DFT results

Ca5S4Se (C2/m); GW (G0W0 from r2SCAN); calculated band gap: 4.27 eV
Pb<sub>3</sub>Ge<sub>2</sub>O<sub>7</sub> (R-3c, rhombohedral), cell parameters taken from Pb<sub>3</sub>Si<sub>2</sub>O<sub>7</sub>; hybrid DFT (HSE06); calculated band gap: 2.78 eV